compound	space group	system	theory	remark	surface energy σ [J/m²]
(010)-oriented monoclinic AgH₃NBr surface	P2₁/m	5.9 Å film	HISS	doubtful: it includes the strain energy of another functional's geometry	0.07